compound, space group, system, theory, remark, isotropic ⁶⁹Ga hyperfine coupling a [MHz], axial ⁶⁹Ga hyperfine coupling b (A∥ = a + 2b) [MHz]
wurtzite GaN, #186, "substitutional manganese on the gallium site adjacent to substitutional indium on the gallium site, charge -1, spin 5/2, about Cs symmetry, nucleus: Ga with 4 N at 1.91 to 1.96 Å, 3.23 Å from the atom with the most spin, mean of 2 alike", HSE06 hybrid DFT, the isotropic part lacks core polarization, 8.89, 0.63